crystal & system & theory & lowest zone-center optical phonon frequency (negative if imaginary) [1/cm] \\
\hline
ordered In$_{0.5}$Ga$_{0.5}$Se & atomically thin sheet & DFT (PBEsol) & 44.33 \\